Simulation summary

At the r²SCAN+rVV10 level, C6H22N4O16P4Zn4 (P-1) shows a formation energy per atom of -1.11 eV atom⁻¹. According to DFT-r2SCAN, monoclinic YbThGe$_2$O$_7$ (C2) has a formation energy per atom of -2.73 eV atom⁻¹. At the DFT-r2SCAN level, tetragonal PdInGa$_4$ (I4/mcm) shows a formation energy per atom of -0.17 eV atom⁻¹. At the DFT-r2SCAN level, ZrTi2Ni2Pd2As4 (Pm) shows a formation energy per atom of -0.80 eV atom⁻¹. According to DFT-r2SCAN, rhombohedral Sr$_7$ZrSi$_6$O$_{21}$ (R$\bar{3}$) has a formation energy per atom of -3.29 eV atom⁻¹. At the DFT-r2SCAN level, cubic Fr$_2$AgIrF$_6$ (Fm$\bar{3}$m) shows a formation energy per atom of -2.12 eV atom⁻¹. At the DFT-r2SCAN level, tetragonal Nb$_4$MoGe$_3$ (I4/mcm) shows a formation energy per atom of -0.49 eV atom⁻¹. At the r²SCAN+rVV10 level, tetragonal ordered Ba$_{0.25}$Ca$_{0.75}$Se (P4/mmm) shows a formation energy per atom of -2.27 eV atom⁻¹. According to DFT-r2SCAN, trigonal ZnGa$_8$Al$_6$ (P$\bar{3}$) has a formation energy per atom of 0.13 eV atom⁻¹. At the DFT-r2SCAN level, orthorhombic CuScSnTe$_2$Se (Cmcm) shows a formation energy per atom of -0.76 eV atom⁻¹. At the DFT-r2SCAN level, hexagonal Gd$_3$Mg$_3$InGa$_2$ (P$\bar{6}$2m) shows a formation energy per atom of -0.52 eV atom⁻¹. According to DFT-r2SCAN, orthorhombic Sr$_3$C$_3$H$_2$ (Cmcm) has a formation energy per atom of -0.36 eV atom⁻¹. At the r²SCAN+rVV10 level, monoclinic La$_4$PtTe$_2$S (P2/m) shows a formation energy per atom of -1.82 eV atom⁻¹. At the r²SCAN+rVV10 level, monoclinic C$_6$H$_{10}$Cl$_2$N$_4$ (P2$_1$/c) shows a formation energy per atom of -0.28 eV atom⁻¹. According to r²SCAN+rVV10, monoclinic CsPbAcSe$_3$ (P2$_1$/m) has a formation energy per atom of -1.53 eV atom⁻¹. According to DFT-r2SCAN, Y6GaSn2 (P-62m) has a formation energy per atom of -0.71 eV atom⁻¹. According to DFT-r2SCAN, tetragonal Sr$_{11}$Ca (P4/mmm) has a formation energy per atom of 0.01 eV atom⁻¹. At the DFT-r2SCAN level, tetragonal Sr$_2$PdZn$_4$Si$_3$ (P$\bar{4}$m2) shows a formation energy per atom of -0.40 eV atom⁻¹. At the DFT-r2SCAN level, rhombohedral Ba$_2$Au$_6$ZnAl (R$\bar{3}$m) shows a formation energy per atom of -0.61 eV atom⁻¹. According to r²SCAN+rVV10, orthorhombic Rb$_3$SbSe$_4$ (Pnma) has a formation energy per atom of -1.03 eV atom⁻¹. At the DFT-r2SCAN level, trigonal CoIr$_2$ (P$\bar{3}$m1) shows a formation energy per atom of 0.04 eV atom⁻¹. According to DFT-r2SCAN, monoclinic La$_3$Au$_4$Ga$_2$ (C2/m) has a formation energy per atom of -0.88 eV atom⁻¹. At the DFT-r2SCAN level, tetragonal MnFeRhGa (P$\bar{4}$m2) shows a formation energy per atom of -0.32 eV atom⁻¹. At the DFT-r2SCAN level, monoclinic Y$_2$Co$_2$Ga (C2/c) shows a formation energy per atom of -0.30 eV atom⁻¹.